{"compound": "AlNaAsH", "space_group": "#186", "system": "P = 9 GPa", "method": "PBEsol", "static permittivity": 9.7}
{"compound": "Ru3NiAl4", "space_group": "Pmmm", "method": "PBEsol", "density of states within about 0.2 eV of the Fermi level [states/eV per atom]": 0.541}